Simulation summary

crystal & case & functional & remark & Bader charge of the reacting Ti atom at the transition state [e] & Bader charge of the reacting O atom at the transition state [e] & Bader charge of the reacting Br atom at the transition state [e] & Bader charge of the reacting H atom at the transition state [e] \\
\hline
fluorinated anatase TiO2(001), with 4.7 terminal F per nm² & etch step HBr(g) → Br (on 1 Ti) + H (on 1 O), with the surface's Ti-F formed (HBr splitting its H-Br bond, starting over Ti and O), 1.28 nm² cell & r²SCAN+rVV10 & the saddle covers only a later part of the step & 2.36 & -1.16 & -0.28 & 0.31 \\